{"formula": "SSeSi", "sg": "C2/m, monoclinic", "case": "-4.5% (001) biaxial strain", "xc": "r2SCAN+D3(BJ)", "volume [Å³ per atom]": 24.1}
{"formula": "Au₄CuSn₃", "sg": "Pmm2, orthorhombic", "xc": "r2SCAN+SOC", "volume [Å³ per atom]": 21.2}
{"formula": "Cu₅Ge", "sg": "Cmmm, orthorhombic", "xc": "HSE06", "volume [Å³ per atom]": 12.5}
{"formula": "MgBe2ZnSeS3", "sg": "Cm", "xc": "PET-OMat-S (machine-learned potential)", "volume [Å³ per atom]": 18.6}